Calculated properties

TaNb3Pt8 (Immm, No. 71); PET-OMat-S (machine-learned potential); formation energy from the elements -0.7 eV/atom